First-principles data

Q: What does r2SCAN meta-GGA give for V2MoGe6 (vanadium molybdenum germanide) (C222)?
A: The nearest neighbours (Ge–Ge) is 2.58 Å, the nearest neighbours (V–Ge) is 2.60 Å and the nearest neighbours (Mo–Ge) is 2.63 Å.